{"compound": "cubic MgTe2(110)/orthorhombic YAlO3(100) heterointerface", "method": "r2SCAN+rVV10 with HSE06 band edges", "valence band offset (MgTe2 relative to YAlO3) [eV]": 3.84, "conduction band offset (MgTe2 relative to YAlO3) [eV]": -1.77}
{"compound": "a-Si0.9Al0.1O0.43N1.01/4H-SiC gate stack", "method": "dielectric-dependent PBE0", "remark": "a learned potential made the glass", "calculated E_g (insulator) [eV]": 5.529}
{"compound": "cubic ZrO2(110) on a cubic AlAs(110) substrate", "method": "r2SCAN+rVV10", "W_sep [J m⁻²]": 1.25, "shortest nearest-neighbor distance across the interface [Å]": 1.74, "interfacial dipole shift [eV]": -2.50}
{"compound": "InP/In0.3125Al0.625Ga0.0625As interface, coherently strained to (001)-oriented InP", "method": "HSE06 with spin–orbit coupling", "conduction band offset (In0.3125Al0.625Ga0.0625As relative to InP) [eV]": 0.389, "valence band offset (InP relative to In0.3125Al0.625Ga0.0625As) [eV]": -0.180, "calculated energy gap of InP [eV]": 1.384, "calculated energy gap of In0.3125Al0.625Ga0.0625As [eV]": 1.593}
{"compound": "Na(110) on an YF3(111) (β-YF3 type) substrate", "method": "r2SCAN+rVV10 with HSE06 band edges", "n-type barrier height [eV]": 2.18}
{"compound": "Ga2AsSb(110) covered by YIr", "method": "r²SCAN", "interfacial energy [J m⁻²]": -0.21}
{"compound": "cubic ZrO2(111) (distorted by relaxation) on a hexagonal WN(0001) substrate", "method": "r2SCAN+rVV10", "remark": "an idealized interface; this method failed its lab check", "reciprocal of the frozen-ion interface capacitance per unit area [m²/F]": -1.6, "ΔEOT (frozen ions) [Å]": -0.5}
{"compound": "ZnSe0.8125Te0.1875/Si0.0625Ge0.9375 interface, coherently strained to (110)-oriented GaAs", "method": "HSE06 with spin–orbit coupling", "remark": "this method failed a lab check: barrier for electrons", "conduction band offset (Si0.0625Ge0.9375 relative to ZnSe0.8125Te0.1875) [eV]": -0.167}